DFT-r2SCAN predicts that Cu7Zn intermetallic (#225) has a lightness (L*) of 87, an a* coordinate in CIELAB color space of 3, a CIELAB yellow-blue coordinate b* of 11 and a CIE 1976 a,b chroma of 11.
r²SCAN shifted to the HSE06 gap predicts that K3Ba2OsO6 (C2/m) has a 589 nm refractive index for polarization 5° off the c-axis of 1.98, a refractive index at 589 nm for light polarized almost perpendicular to the bc plane of 2.04 and a b-axis refractive index at 589 nm of 2.05.
r²SCAN shifted to the HSE06 gap+SOC gives FrBiSe2O8 (#148) a real part of the refractive index at 589 nm with the electric field perpendicular to c of 1.79 and an index of refraction along c at a wavelength of 589 nm of 1.81.
r²SCAN shifted to the HSE06 gap gives NaLiMgGe (F-43m) a direct-transition absorption coefficient α(589 nm) of 23 per μm and a photovoltaic efficiency limit of a 0.5 μm film from direct optical transitions of 2.2 %.
DFT-r2SCAN gives Y3Ir4Sn4 intermetallic (#71) a reflectance at 450 nm of 38 %, a reflectance at 550 nm of 45 %, a reflectance at 633 nm of 45 % and a reflectance at 650 nm of 46 %.
r²SCAN+rVV10 gives Sr2EuI6 (C2/m) a mean Bader effective charge Q_B of Sr of 1.54 e, a mean Bader effective charge Q_B of Eu of 1.47 e and a mean Bader effective charge Q_B of I of -0.76 e.
DFT-HSE06 predicts that Hg4NiF10 (C2/m) has a computed E_g of 2.3 eV.
r²SCAN+rVV10 predicts that LiTl2ScBr6 (P21/c) has a computed E_g of 3.0 eV.